{"formula": "A15 Zr₃Sn", "case": "(1 0 0) slab", "xc": "RPBE", "remark": "on (100), next to Zr", "DFT-RPBE CO₂ dissociation barrier relative to the adsorbed molecule [eV]": 0.57, "RPBE energy of CO₂ fragments coadsorbed on neighboring sites [eV]": -3.47, "CO₂ dissociation TS energy (RPBE) [eV]": -1.66}